{"compound": "Hf2ZrNbO8", "space_group": "Pmm2", "system": "+1.5% uniaxial strain along [100], other dimensions held", "method": "AM05", "remark": "doubtful", "density of states within about 0.4 eV of the Fermi level [states/eV per atom]": 0.255}
{"compound": "PtSTe", "space_group": "Cm, no. 8", "system": "+3% uniaxial strain along [010], other dimensions held", "method": "DFT-LDA", "density of states within about 0.4 eV of the Fermi level [states/eV per atom]": 0.307}
{"compound": "NbSi₅C₆", "space_group": "P3m1, no. 156", "system": "+1.6% biaxial strain in the (0001) plane, other dimensions held", "method": "GGA-PBEsol", "density of states within about 0.4 eV of the Fermi level [states/eV per atom]": 0.194, "energy relative to the unstrained cell [meV/atom]": 8.565, "mean in-plane stress, positive in tension [GPa]": 8.312}
{"compound": "Ta₅MoC₆", "space_group": "C2/m, no. 12", "method": "optB88-vdW", "density of states within about 0.4 eV of the Fermi level [states/eV per atom]": 0.359}
{"compound": "Pt₂NiCu₉", "space_group": "P4/mmm, no. 123", "system": "+3.6% shear strain between [001] and [100]", "method": "GGA-PBE", "remark": "doubtful", "density of states within about 0.4 eV of the Fermi level [states/eV per atom]": 0.464}
{"compound": "Ba₂LaNi₃O₇", "space_group": "Pmmm, no. 47", "method": "optB88-vdW", "density of states within about 0.4 eV of the Fermi level [states/eV per atom]": 0.623, "spin polarisation near the Fermi level [%]": -34.11, "largest spin moment on one atom [μB]": 0.616}
{"compound": "NiMn", "space_group": "Amm2, no. 38", "method": "GGA-PBE", "density of states within about 0.4 eV of the Fermi level [states/eV per atom]": 1.237, "largest spin moment on one atom [μB]": 2.089}
{"compound": "DyCoSi", "space_group": "Pnma, no. 62", "method": "GGA-PBE", "density of states within about 0.4 eV of the Fermi level [states/eV per atom]": 1.808, "spin polarisation near the Fermi level [%]": -65.47, "largest spin moment on one atom [μB]": 4.774}